Simulation summary

- an uncharged 180° domain wall in an SnS-type monolayer of GeS, at -2% strain along the armchair axis with the other axis held, started on a row with an upper metal, two walls per 6 cells: DFT-PBEsol (remark: not checked against measurements; the wall may be at a saddle, and functionals differ widely) domain-wall energy per unit length (negative when stripes are favoured) 42.63 meV/Å, maximum polar displacement within a domain as a fraction of the single-domain value 0.68